| compound | system | functional | remark | result |
|---|---|---|---|---|
| gaseous Si(tBu)F3 | name: (tert-butyl)trifluorosilane | binary-encounter-Bethe (BEB) theory on G0W0 levels//ωB97X-D3(BJ) | this method missed its lab check | peak total electron-impact ionization cross section 16.4 Å² |
| gaseous AlMeCl | name: chloro(methyl)aluminium | binary-encounter-Bethe (BEB) theory on Hartree-Fock orbitals with an ωB97M-V threshold | this method missed its lab check | peak total electron-impact ionization cross section 9.50 Å² |
| gaseous CrCp | name: (cyclopentadienyl)chromium | binary-encounter-Bethe (BEB) theory on Hartree-Fock orbitals with an ωB97M-V threshold | not checked against measurements | peak total electron-impact ionization cross section 15.9 Å² |
| gaseous SiMe3Et | name: ethyltrimethylsilane | binary-encounter-Bethe (BEB) theory on Hartree-Fock orbitals with an ωB97M-V threshold | this method missed its lab check | peak total electron-impact ionization cross section 17.6 Å² |
| gaseous InF3(C2H4) | name: (ethylene)trifluoroindium | binary-encounter-Bethe (BEB) theory on G0W0 levels//ωB97X-D3(BJ) | this method missed its lab check | peak total electron-impact ionization cross section 12.4 Å² |
| gaseous CHBr2 | name: dibromomethyl radical | binary-encounter-Bethe (BEB) theory on Hartree-Fock orbitals with an ωB97M-V threshold | this method missed its lab check | peak total electron-impact ionization cross section 10.0 Å² |
| gaseous Ni(CO)2(OH2) | name: aquadicarbonylnickel | binary-encounter-Bethe (BEB) theory on G0W0 levels//ωB97X-D3(BJ) | not checked against measurements | peak total electron-impact ionization cross section 13.9 Å²; electron energy at the peak of the ionization cross section 101 eV |
| gaseous CoCp(CO)(thf) | name: carbonyl(cyclopentadienyl)(tetrahydrofuran)cobalt | binary-encounter-Bethe (BEB) theory on Hartree-Fock orbitals with an ωB97M-V threshold | not checked against measurements; its ionization threshold is unsure; a ground state's spin is unsure | peak total electron-impact ionization cross section 26.8 Å²; electron energy at the peak of the ionization cross section 85 eV |
| gaseous B(O)H | name: hydridooxoboron | binary-encounter-Bethe (BEB) theory on G0W0 levels//ωB97X-D3(BJ) | this method missed its lab check | peak total electron-impact ionization cross section 3.51 Å² |
| gaseous Sn(allyl)2 | name: bis(allyl)tin | binary-encounter-Bethe (BEB) theory on Hartree-Fock orbitals with an ωB97M-V threshold | this method missed its lab check | peak total electron-impact ionization cross section 19.4 Å² |
| gaseous MoF5(NiPr2) | name: (diisopropylamido)pentafluoromolybdenum | binary-encounter-Bethe (BEB) theory on Hartree-Fock orbitals with an ωB97M-V threshold | not checked against measurements | peak total electron-impact ionization cross section 23.4 Å²; electron energy at the peak of the ionization cross section 96 eV |
| gaseous RhCp(NCMe) | name: (acetonitrile)(cyclopentadienyl)rhodium | binary-encounter-Bethe (BEB) theory on Hartree-Fock orbitals with an ωB97M-V threshold | not checked against measurements | peak total electron-impact ionization cross section 21.8 Å²; electron energy at the peak of the ionization cross section 78 eV |
| gaseous SnCl2Br | name: bromodichlorotin | binary-encounter-Bethe (BEB) theory on G0W0 levels//ωB97X-D3(BJ) | this method missed its lab check | peak total electron-impact ionization cross section 14.9 Å² |
| gaseous AlH2(OiPr) | name: dihydrido(isopropoxo)aluminium | binary-encounter-Bethe (BEB) theory on G0W0 levels//ωB97X-D3(BJ) | this method missed its lab check | peak total electron-impact ionization cross section 14.1 Å² |
| gaseous SiF3(OH) | name: trifluoro(hydroxy)silane | binary-encounter-Bethe (BEB) theory on G0W0 levels//ωB97X-D3(BJ) | this method missed its lab check | peak total electron-impact ionization cross section 7.33 Å² |
| gaseous MoCp(CO)3 | name: tricarbonyl(cyclopentadienyl)molybdenum | binary-encounter-Bethe (BEB) theory on G0W0 levels//ωB97X-D3(BJ) | not checked against measurements | peak total electron-impact ionization cross section 26.8 Å²; electron energy at the peak of the ionization cross section 78 eV |
| gaseous Sn(hmds)2 | name: bis(bis(trimethylsilyl)amido)tin | binary-encounter-Bethe (BEB) theory on Hartree-Fock orbitals with an ωB97M-V threshold | this method missed its lab check | peak total electron-impact ionization cross section 53.8 Å² |
| gaseous SeCl2 | name: selenium dichloride | binary-encounter-Bethe (BEB) theory on G0W0 levels//ωB97X-D3(BJ) | this method missed its lab check | peak total electron-impact ionization cross section 11.1 Å² |
| gaseous MoO2(NH2)(iPr-amd) | name: amido(N,N'-diisopropylacetamidinato)dioxomolybdenum | binary-encounter-Bethe (BEB) theory on Hartree-Fock orbitals with an ωB97M-V threshold | not checked against measurements | peak total electron-impact ionization cross section 32.0 Å²; electron energy at the peak of the ionization cross section 82 eV |
| gaseous HfO | name: hafnium monoxide | binary-encounter-Bethe (BEB) theory on G0W0 levels//ωB97X-D3(BJ) | not checked against measurements | peak total electron-impact ionization cross section 7.23 Å²; electron energy at the peak of the ionization cross section 62 eV |
| gaseous SnH2(SiH3) | name: dihydrido(silyl)tin | binary-encounter-Bethe (BEB) theory on Hartree-Fock orbitals with an ωB97M-V threshold | this method missed its lab check | peak total electron-impact ionization cross section 9.77 Å² |
| gaseous MoMeF | name: fluoro(methyl)molybdenum | binary-encounter-Bethe (BEB) theory on G0W0 levels//ωB97X-D3(BJ) | not checked against measurements | peak total electron-impact ionization cross section 10.5 Å²; electron energy at the peak of the ionization cross section 77 eV |
| gaseous Ta(NH2) | name: amidotantalum | binary-encounter-Bethe (BEB) theory on G0W0 levels//ωB97X-D3(BJ) | not checked against measurements | peak total electron-impact ionization cross section 10.5 Å²; electron energy at the peak of the ionization cross section 54 eV |
| gaseous TaCl2(OH) | name: dichloro(hydroxo)tantalum | binary-encounter-Bethe (BEB) theory on G0W0 levels//ωB97X-D3(BJ) | not checked against measurements; a ground state's spin is unsure; spin-contaminated | peak total electron-impact ionization cross section 14.3 Å²; electron energy at the peak of the ionization cross section 68 eV |
| gaseous Te(SH) | name: (sulfanyl)tellurium | binary-encounter-Bethe (BEB) theory on Hartree-Fock orbitals with an ωB97M-V threshold | this method missed its lab check | peak total electron-impact ionization cross section 9.40 Å² |
| gaseous SrO | name: strontium monoxide | binary-encounter-Bethe (BEB) theory on Hartree-Fock orbitals with an ωB97M-V threshold | this method missed its lab check | peak total electron-impact ionization cross section 8.92 Å² |
| gaseous AsMe2 | name: dimethylarsenic | binary-encounter-Bethe (BEB) theory on G0W0 levels//ωB97X-D3(BJ) | this method missed its lab check | peak total electron-impact ionization cross section 11.0 Å² |
| gaseous Mo(EtCp)H2 | name: (ethylcyclopentadienyl)dihydridomolybdenum | binary-encounter-Bethe (BEB) theory on G0W0 levels//ωB97X-D3(BJ) | not checked against measurements | peak total electron-impact ionization cross section 24.6 Å²; electron energy at the peak of the ionization cross section 70 eV |
| gaseous Ti(OMe)3 | name: trimethoxotitanium | binary-encounter-Bethe (BEB) theory on G0W0 levels//ωB97X-D3(BJ) | not checked against measurements | peak total electron-impact ionization cross section 19.0 Å²; electron energy at the peak of the ionization cross section 82 eV |
| gaseous SeH(NiPr2) | name: (diisopropylamido)hydridoselenium | binary-encounter-Bethe (BEB) theory on Hartree-Fock orbitals with an ωB97M-V threshold | this method missed its lab check | peak total electron-impact ionization cross section 22.5 Å² |
| gaseous Fe(CO)3(thf) | name: tricarbonyl(tetrahydrofuran)iron | binary-encounter-Bethe (BEB) theory on Hartree-Fock orbitals with an ωB97M-V threshold | not checked against measurements | peak total electron-impact ionization cross section 21.3 Å²; electron energy at the peak of the ionization cross section 92 eV |
| gaseous AlMe2Et | name: ethyldimethylaluminium | binary-encounter-Bethe (BEB) theory on G0W0 levels//ωB97X-D3(BJ) | this method missed its lab check | peak total electron-impact ionization cross section 16.3 Å² |